Simulation summary

* HfO₂(001) (monoclinic, hydroxylated, bridging OH at 7.6 nm⁻²), surface Hf atom (bonded to 8 O; 4.2 Å below the adsorbate-free surface's top heavy atom) beside reacted F2 (split into 2 × F (on Hf)), at a coverage of 0.95/nm²: HSE06 ΔSCF on r2SCAN+rVV10 geometries (remark: its lab check passed, but had no case like this; other products may be lower; less sure for a transition metal in a compound) ΔBE(Hf 4f7/2) vs. the substrate peak 0.26 eV